[DFT-LDA] L12 PtNi3 [Pm-3m], (111) surface, 4.2 Å film: magnetic moment per atom = 0.64 μB per atom
[TASK] europium hydride bromide [P4/nmm]: magnetic moment per atom = 2.33 μB per atom
[DFT-LDA] FeHfGe (100) [P4/nmm], 9.6 Å film: magnetic moment per atom = 0.15 μB per atom
[DFT (PBEsol)] FeWMn6 [Amm2] (remark: doubtful): magnetic moment per atom = 0.81 μB per atom
[DFT-LDA] Co3WTi2Ge3 [Amm2]: magnetic moment per atom = 0.00 μB per atom
[r²SCAN+rVV10] CoIr [Pnma]: magnetic moment per atom = 1.04 μB per atom
[DFT (PBEsol)] Al3Mn [Fmmm]: magnetic moment per atom = 0.44 μB per atom
[DFT (PBEsol)] LiEuO2 [Pnma], (100) surface, 5.6 Å film: magnetic moment per atom = 1.50 μB per atom